compound & system & theory & remark & ΔE‡ (from the adsorbed state) [eV] & ΔE‡ relative to the separated reactants [eV] \\
\hline
bare amorphous HfO2 & reaction Mo(CO)6 → MoC6O6* (in which its C bonds to the surface's O), 1.19 nm² cell & HSE06-D3(BJ)//r2SCAN+rVV10 & r2SCAN+rVV10 missed its lab check on barriers; one patch of a glass that a learned potential made & 0.52 & -0.70 \\